We ran r2SCAN meta-GGA on tetragonal Fe3Co7 [P4/mmm] and found that its crystallographic density D_x is 8.58 g/cc, its E_hull (compound itself excluded from the hull) is 1 meV per atom, its E_coh is 4.84 eV/atom and its density of states at the Fermi level is 0.54 per eV per atom.